{"formula": "intermetallic CoRh4Pt5", "sg": "Pmmm", "xc": "DFT-r2SCAN", "number of electrons in occupied 3d states per Co atom": 7.6, "centre of gravity of the occupied Co 3d states with respect to the Fermi energy [eV]": -2.85, "number of electrons in occupied 4d states per Rh atom": 8.2, "centre of gravity of the occupied Rh 4d states with respect to the Fermi energy [eV]": -2.81, "number of electrons in occupied 5d states per Pt atom": 8.9, "centre of gravity of the occupied Pt 5d states with respect to the Fermi energy [eV]": -3.82}
{"formula": "scandium monotelluride", "sg": "P4/nmm", "xc": "r2SCAN+rVV10", "electronic density of states N(E_F) with SO coupling [per eV per atom]": 0.61}
{"formula": "niobium sesquioxide", "sg": "C2/c", "xc": "DFT-r2SCAN", "avg. Im ε_inter for λ from 800 to 2500 nm": 4.9}
{"formula": "intermetallic Y2RhAu3Al4", "sg": "P-4m2", "xc": "DFT-r2SCAN", "shear modulus [GPa]": 38.2, "modulus of elasticity [GPa]": 103, "Poisson's coefficient ν": 0.35, "crystal density [g/cc]": 8.61, "bulk modulus B [GPa]": 114, "universal anisotropy": 0.62}
{"formula": "intermetallic Pd6AuZn2", "sg": "Fmmm", "xc": "DFT-r2SCAN", "shear modulus [GPa]": 44.7, "modulus of elasticity [GPa]": 123, "Poisson's coefficient ν": 0.38, "crystal density [g/cc]": 12, "bulk modulus B [GPa]": 167, "universal anisotropy": 3.4}
{"formula": "K3VO(CO3)(O2)2", "sg": "Cm", "xc": "DFT-r2SCAN", "minimum carbon–oxygen bond distance d_min [angstrom]": 1.26, "smallest oxygen–oxygen separation d_min [angstrom]": 1.45, "minimum vanadium–oxygen bond distance d_min [angstrom]": 1.62, "minimum potassium–oxygen bond distance d_min [angstrom]": 2.65}
{"formula": "HoCo3Cu2", "sg": "P6/mmm", "xc": "DFT-r2SCAN", "volume [Å3/atom]": 14}
{"formula": "Br2 Pa1 S2", "sg": "C2/m", "xc": "r2SCAN+rVV10", "CB effective mass m_n* within the layers [m_0]": 2.2, "density-of-states mass of conduction electrons [m_0]": 1.8, "effective density of states at the conduction band edge at 300 K [cm⁻³]": 6.1e+19, "separation between the lowest conduction band and the next one of the same spin [eV]": 0.20, "spin splitting between the conduction band edges [eV]": 0.52, "hole effective mass m_h* [m_0]": 5.1}